Computed values

| Compound | Symmetry | System | Method | Result |
|---|---|---|---|---|
| cristobalite-like GeSe2 | I-42d | Ir on Ge's site | DD-RSH-CAM | nearest-neighbour Ir–Se distance, charge state +1 2.32 angstrom; off-center distance of the Ir dopant, charge state +1 0.02 angstrom; nearest-neighbour Ir–Se distance, charge state 0 2.32 angstrom; off-center distance of the Ir dopant, charge state 0 0.19 angstrom; nearest-neighbour Ir–Se distance, charge state -1 2.34 angstrom; off-center distance of the Ir dopant, charge state -1 0.48 angstrom |
| wurtzite CdSe | - | substitutional Ir on the Cd site (IrCd) | r2SCAN+rVV10 | nearest-neighbour Ir–Se distance, charge state 0 2.49 angstrom; off-center distance of the Ir dopant, charge state 0 0.02 angstrom |